Calculated properties

Formula & Symmetry & Theory & Second-order elastic constant C$_{33}$ [GPa] & Second-order elastic constant C$_{44}$ [GPa] & Hill-averaged Poisson ratio & Longitudinal sound speed in the polycrystalline material [km s⁻¹] & Transverse elastic wave velocity in the polycrystal [km s⁻¹] & Debye temperature derived from elastic moduli [K] \\
\hline
tetragonal NiCo$_2$Ga$_3$ & No. 123 & PBEsol & 208.2 & 111.6 & 0.347 & 5.504 & 2.662 & 393.5 \\